First-principles data

We ran HSE06 on YbHAt (#129) and found that its calculated least direct gap is 2.37 eV, its calculated band gap with spin-orbit coupling is 1.63 eV and its calculated least direct gap with spin-orbit coupling is 1.75 eV.
We ran r²SCAN with spin–orbit coupling on C₁₂H₁₀Li₂O₆ (#15) and found that its valence spin splitting is 0.00 meV, its valence spin splitting coefficient α is 0.00 eV Å, its conduction spin splitting is 0.00 meV and its conduction spin splitting coefficient α is 0.00 eV Å.
When W₂Nb₃Ta₈ (#2) is calculated with r2SCAN, the nearest neighbours (Nb–Nb) is 2.77 Å and the nearest neighbours (Ta–W) is 2.77 Å.
When MgZnCo4S8 (F-43m) is calculated with HSE06, the calculated band gap is 1.84 eV.